Simulation summary

tetragonal Ba2As(100) surface in I4/mmm, #139, 7.4 Å film
functional: r2SCAN meta-GGA
average DOS within approximately ±0.2 eV of the Fermi level: 0.628 states/eV per atom

monoclinic Rh5Sn(010) surface in C2/m, #12, 5.8 Å film
functional: DFT-LDA
average DOS within approximately ±0.2 eV of the Fermi level: 1.703 states/eV per atom